1. BaSe in P63/mmc: HSE06 theoretical Eg (direct) 2.856 eV, shear modulus (VRH average) 20.27 GPa, E_VRH 51.34 GPa, single-crystal elastic constant C11 57.91 GPa, single-crystal elastic constant C12 26.36 GPa, single-crystal elastic constant C13 19.15 GPa; vs measured: BaSe (NaCl structure, Fm-3m): smallest direct gap = 3.66 eV (2 K, at X)
2. Mg3S2Te in P-3m1: GW (G0W0 from HSE06) theoretical Eg (direct) 2.332 eV